First-principles data

C5H6N2S (C2/c) | r2SCAN+rVV10 | shortest H–N bond length: 1.02 angstrom | shortest C–H bond length: 1.08 angstrom | shortest C–N bond length: 1.33 angstrom | shortest C–S bond length: 1.70 angstrom